Simulation summary

Formula & Symmetry & Theory & Bandgap (r2SCAN, SOC included) [eV] & expt. \\
\hline
PtBaF$_{6}$ & R$\bar{3}$m, No. 166 & r2SCAN + spin-orbit coupling & 2.86 & - \\
SnMg$_{2}$S$_{4}$ & P4$_{1}$22, No. 91 & r2SCAN + spin-orbit coupling & 1.91 & SnMg2S4 (orthorhombic, Pnma): band gap 2.05 eV (approximate) \\
Al$_{2}$PbI$_{2}$Br$_{6}$ & C2/m, No. 12 & r2SCAN + spin-orbit coupling & 2.58 & - \\
Ag$_{2}$BaS$_{2}$ & I4/mmm, No. 139 & r2SCAN + spin-orbit coupling & 1.37 & - \\